Computed values

Compound, Space group, Theory, Cell volume per atom [Å³ per atom]
NbPd, Pmma, GGA-PBEsol, 15.8